1. Nb2FeS6 (space group C2/m, no. 12), 2D sheet, 2-layer stack: r2SCAN+rVV10 cleavage energy 0.4 J/m²
2. Sn15NbIr8 (space group F-43m, no. 216): optPBE-vdW D(E) averaged from about 0.4 eV below to about 0.4 eV above EF 0.420 states/eV per atom
3. BaZnO2 (space group Pna21), (010) surface, 11.0 Å film: optB88-vdW (remark: doubtful: it includes the strain energy of another functional's geometry) surface formation energy 0.7 J/m²
4. RuSe2 (space group Pa-3), neutral Ru-on-Se antisite, 24-atom cell: r²SCAN average outward relaxation of the first-neighbor shell around the defect -0.044 Å, maximum host-atom displacement 0.057 Å
5. MoZr2Ge2(100) (space group P4/mbm, no. 127), d_slab = 13.6 Å: HSE06 theoretical band-gap energy 0.0 eV
6. Bi5Ca8S (space group I-4, no. 82): WC D(E) averaged from about 0.4 eV below to about 0.4 eV above EF 0.423 states/eV per atom
7. Al2Sc3YN6 (space group C2/m, no. 12), neutral nitrogen vacancy (VN) (next to 3 Al, 2 Sc and 1 Y), 36-site supercell: r2SCAN+SOC theoretical widest DOS gap near the Fermi level EF 0.452 eV, theoretical gap between the highest occupied and lowest unoccupied levels 0.000 eV
8. FeSr2O3Br (space group P4/nmm, no. 129): rev-vdW-DF2 total magnetic moment per atom 0.6 μB per atom